DFT-LDA predicts that a neutral Li vacancy (4-fold site) in Li2SO4 (space group Cmcm) (42-atom cell) (remark: doubtful) has a total magnetization of the cell of 0.241 μB and a maximum atom-resolved spin moment of 0.024 μB.
r2SCAN meta-GGA predicts that a tungsten-on-tin substitution (W_{Sn}) in Ca₂SnO₄ (calcium orthostannate) (space group Pbam) (substituted fraction x = 1/4) (remark: doubtful) has a total magnetization of the cell of 0.000 μB and a maximum atom-resolved spin moment of 0.012 μB.
r2SCAN meta-GGA gives a neutral nitrogen antisite on the carbon site (N_{C}) in Cs₂LiCoC₆N₆ (space group Fm-3m) (calculated in a cell of 32 atoms) a total magnetization of the cell of 1 μB and a maximum atom-resolved spin moment of 0.683 μB.
DFT (PBEsol) gives a ruthenium-on-zinc substitution (Ru_{Zn}) in wurtzite zinc selenide (space group P6₃mc) (substituted fraction x = 1/18) (remark: doubtful: a missing or small moment may come from starting with too little spin, or none) a total magnetization of the cell of 2 μB and a maximum atom-resolved spin moment of 1.152 μB.
r2SCAN+D3(BJ)-ATM predicts that a chlorine-on-oxygen substitution (Cl_{O}) (next to 2 Sc) in La₃ScO₆ (space group Amm2) (substituted fraction x = 1/18) has a total magnetization of the cell of 1 μB and a maximum atom-resolved spin moment of 0.122 μB.
mBJ predicts that a neutral arsenic vacancy (V_{As}) in Al₂PAs (space group P-4m2) (calculated in a cell of 32 atoms) has a total magnetization of the cell of 1 μB and a maximum atom-resolved spin moment of 0.035 μB.
HSE06 hybrid DFT predicts that an yttrium-on-molybdenum substitution (Y_{Mo}) (site 2 of 2) in β′-molybdenum(VI) oxide (substituted fraction x = 1/8) (remark: doubtful) has a total magnetization of the cell of 3 μB.
SOGGA gives a neutral gallium vacancy (V_{Ga}) (site 2 of 2) in Ga₃AlN₄ (space group I-42m) (calculated in a cell of 32 atoms) (remark: doubtful: the moment doesn't fit the electron count, so bands are partly filled on this k-mesh) a total magnetization of the cell of 0.874 μB and a maximum atom-resolved spin moment of 0.145 μB.
r2SCAN+rVV10 predicts that an iron-on-copper substitution (Fe_{Cu}) in chalcopyrite copper gallium telluride (substituted fraction x = 1/8) has a total magnetization of the cell of 3 μB and a maximum atom-resolved spin moment of 2.848 μB.
PBEsol+D3 predicts that a sodium-on-calcium substitution (Na_{Ca}) in LiCa₃SbO₆ (space group R-3c) (substituted fraction x = 1/12) has a total magnetization of the cell of 0.970 μB and a maximum atom-resolved spin moment of 0.074 μB.
TASK gives a phosphorus-on-selenium substitution (P_{Se}) (4-fold site) in Sr₂SnSe₄ (space group Ama2) (substituted fraction x = 1/16) a total magnetization of the cell of 1 μB and a maximum atom-resolved spin moment of 0.307 μB.
DFT (PBEsol) predicts that a zinc-on-silver substitution (Zn_{Ag}) in AgNi₂AsO₆ (space group R3) (substituted fraction x = 1/4) has a total magnetization of the cell of 7 μB and a maximum atom-resolved spin moment of 1.364 μB.